First-principles data

| Compound | Space group | Theory | Lattice parameter a [Å] | Lattice parameter b [Å] | Length of lattice vector c [Å] |
|---|---|---|---|---|---|
| Sm₂Co₂Ge | Fdd2, no. 43 | DFT (PBE) | 9.699 | 14.76 | 5.349 |